{"compound": "tetragonal ZrTiO₄ (zirconium titanate)", "space_group": "I4̄m2", "system": "-0.5% uniaxial strain along [110]", "method": "GGA-PBEsol", "min. optical phonon freq. at Γ (imag. as negative) [cm⁻¹]": -130.2}
{"compound": "rhombohedral TiV₂Si₂C₅", "space_group": "R3m", "method": "optB86b-vdW", "remark": "doubtful: it includes the strain energy of another functional's geometry", "E_f [eV/atom]": 0.0}
{"compound": "tetragonal TaO₂F (tantalum dioxide fluoride)", "space_group": "P4/mmm", "experiment": "TaO2F (Pm-3m): optical gap 4.1 eV (powder, diffuse reflectance)", "method": "revPBE", "calculated smallest direct gap [eV]": 2.587}
{"compound": "tetragonal YSc₂InN₄", "space_group": "I4̄m2", "system": "-1% uniaxial strain along [110]", "method": "DFT-LDA", "calculated band-gap energy [eV]": 0.6}
{"compound": "tetragonal NbCrN₂", "space_group": "P4/mmm", "method": "r²SCAN", "density of states within about 0.2 eV of the Fermi energy [states/eV per atom]": 0.435, "mean Fermi velocity ⟨v_F⟩ [10⁵ m/s]": 6.082, "spin polarization near the Fermi level [%]": 12.44, "maximum spin magnetic moment on a single atom [Bohr magnetons]": 2.849}
{"compound": "monoclinic BaPbZr₂O₆", "space_group": "Cm", "system": "-0.75% biaxial strain in the (100) plane", "method": "GGA-PBEsol", "remark": "doubtful", "harmonic mean of the directional hole effective masses [m_0]": 1.620}
{"compound": "cubic ScFeTe₃", "space_group": "Pm3̄m", "method": "DFT-LDA", "remark": "doubtful", "average volume per atom [Å³ per atom]": 24}
{"compound": "trigonal Ag₂CuBr₃", "space_group": "P3̄m1", "method": "PET-MAD-S 1.6 (machine-learned potential)", "remark": "doubtful: the cell is unstable against strain in DFT", "C11 [GPa]": 8.03, "C12 [GPa]": 89.01, "C13 [GPa]": 43.05, "C33 [GPa]": 64.13, "C44 [GPa]": 7.06}
{"compound": "rhombohedral Al₂PAs", "space_group": "R3m", "method": "GFN1-xTB (tight binding)", "C44 [GPa]": 27.78, "polycrystalline Poisson's ratio ν (Hill average)": 0.294, "empirically estimated Vickers hardness [GPa]": 4.927, "longitudinal acoustic velocity (polycrystalline average) [km s⁻¹]": 6.020, "polycrystalline transverse sound velocity [km s⁻¹]": 3.251, "θ_D from the mean sound velocity [K]": 388.5}
{"compound": "orthorhombic Au₂BrI", "space_group": "Amm2", "system": "-2% biaxial strain in the (010) plane", "method": "PBE+D3", "DOS at the Fermi level [states/eV per atom]": 0.083}
{"compound": "trigonal In₆N₅P", "space_group": "P3m1", "system": "-1.6% biaxial strain in the (0001) plane", "method": "GFN1-xTB (tight binding)", "strain energy [meV per atom]": 3.491, "direction-averaged in-plane stress σ_ip (positive for tension) [GPa]": -1.859}
{"compound": "InGaTe2", "space_group": "P4/mmm", "method": "GGA-PBE", "E_f [eV/atom]": -0.2}
{"compound": "trigonal Cd₂ZnS₃", "space_group": "P3m1", "method": "Stillinger-Weber (force field)", "bulk modulus K [GPa]": 74}
{"compound": "Rb3NaCo2F8", "space_group": "P-3m1", "method": "PBE+U", "cell parameter a [angstrom]": 6.170, "unit cell dimension c [angstrom]": 7.951}
{"compound": "Ni7Au6Ge2", "space_group": "Fd-3m", "method": "GGA-PBE", "net magnetic moment μ [μB/atom]": 0.0}
{"compound": "W6C5", "space_group": "C2/m", "method": "SevenNet-0 (machine-learned potential)", "average volume per atom [Å³ per atom]": 11}
{"compound": "BiSb₃S₆", "system": "2D sheet", "method": "GGA-PBE", "remark": "doubtful: the cells may differ in a second way, such as a distortion that only some of them made, so their differences needn't come from the stated change", "electron affinity [eV]": 3.9}
{"compound": "trigonal InGaN₂", "space_group": "P3m1", "method": "r²SCAN", "harmonic mean of the directional hole effective masses [m_0]": 0.242}
{"compound": "tetragonal ZrMoC₂", "space_group": "P4/mmm", "system": "-0.75% biaxial strain in the (001) plane", "method": "r²SCAN", "cell parameter a [angstrom]": 3.187, "unit cell dimension c [angstrom]": 4.505, "density [g/cm³]": 7.662, "mean distance to the closest neighbouring atom [angstrom]": 2.252, "shortest C–X distance (X in the first shell) [angstrom]": 2.252, "longest C bond length in the first coordination shell [angstrom]": 2.254}
{"compound": "trigonal C₅Si", "space_group": "P3m1", "system": "+1.5% biaxial strain in the (0001) plane, other dimensions held", "method": "PET-OMat-S (machine-learned potential)", "strain energy [meV per atom]": 7.234, "direction-averaged in-plane stress σ_ip (positive for tension) [GPa]": 10.29}
{"compound": "SrO", "system": "sheet", "method": "HSE06@PBE", "calculated band-gap energy [eV]": 3.4}
{"compound": "trigonal TiWN₂", "space_group": "P3m1", "method": "LAK", "density of states within about 0.2 eV of the Fermi energy [states/eV per atom]": 0.152, "mean Fermi velocity ⟨v_F⟩ [10⁵ m/s]": 3.176}
{"compound": "trigonal ScGaAl₂N₄", "space_group": "P3m1", "system": "P3m1 order with 30% unlike pairs", "method": "DFT-LDA", "calculated band-gap energy [eV]": 2.8}
{"compound": "orthorhombic CrWN₂", "space_group": "Pmm2", "system": "+2% uniaxial strain along [010], other dimensions held", "method": "PW91", "density of states within about 0.2 eV of the Fermi energy [states/eV per atom]": 0.654, "mean Fermi velocity ⟨v_F⟩ [10⁵ m/s]": 3.271}
{"compound": "Cu3Au-type ScPt₃", "method": "GGA-PBEsol", "remark": "without LO-TO splitting", "highest Γ-point phonon frequency [cm⁻¹]": 236}
{"compound": "cubic CaMgGe", "space_group": "F4̄3m", "method": "SevenNet-l3i5 (machine-learned potential)", "longitudinal acoustic velocity (polycrystalline average) [km s⁻¹]": 5.382, "polycrystalline transverse sound velocity [km s⁻¹]": 3.050, "θ_D from the mean sound velocity [K]": 340.0}
{"compound": "hexagonal WMoO₄", "space_group": "P6̄m2", "system": "+1% uniaxial strain along [1-100]", "method": "PET-MAD-S 1.6+D3(BJ) (machine-learned potential)", "strain energy [meV per atom]": 1.764, "uniaxial tensile stress (negative in compression) [GPa]": 4.592}
{"compound": "rhombohedral Ru₂CoNiAl₄", "space_group": "R3̄m", "method": "WC", "density of states within about 0.2 eV of the Fermi energy [states/eV per atom]": 0.209}
{"compound": "monoclinic In₃Ga₅N₈", "space_group": "Pm", "system": "+1.5% biaxial strain in the (001) plane, other dimensions held", "method": "HSE06@PBE", "calculated band-gap energy [eV]": 1.7}
{"compound": "monoclinic InAlB₂Sb₄", "space_group": "Cm", "system": "-3% biaxial strain in the (001) plane", "method": "GGA-PBEsol", "longest Sb bond length in the first coordination shell [angstrom]": 2.672, "lattice strain perpendicular to the (001) planes [%]": 2.724}
{"compound": "CuPtNiAl3", "space_group": "Amm2", "method": "PET-OMat-S (machine-learned potential)", "remark": "without LO-TO splitting", "highest Γ-point phonon frequency [cm⁻¹]": 334}
{"compound": "monoclinic Cd₅HgS₃Se₃", "space_group": "Cm", "method": "WC", "electron band mass [m_0]": 0.05}